DFT results

rev-vdW-DF2 gives adsorbed HfH on Hf/N-terminated HfN(100) a nearest-neighbour Hf_ads–N_surf distance of 2.07 Å, a shortest hafnium-hafnium bond from adsorbate to surface of 3.05 Å, a nearest-neighbour H_ads–Hf_surf distance of 2.01 Å and a d_Hf–H of the adsorbed species of 1.98 Å.